First-principles data

crystal  space group  theory  mean hole mass [mₑ]
LuInF6  R-3  r2SCAN+rVV10, averaged at 300 K  19.54
InBr2F  C2/m  r2SCAN+rVV10, averaged at 300 K  2.57
CaIn2O2Cl4  C2/m  r2SCAN, averaged at 300 K  9.96
PbLaCuS3  No. 62  r2SCAN+rVV10, averaged at 300 K  3.11
InSnF3  No. 148  r2SCAN, averaged at 300 K  4.46
HfSnO4  No. 47  r2SCAN+rVV10, averaged at 300 K  1.81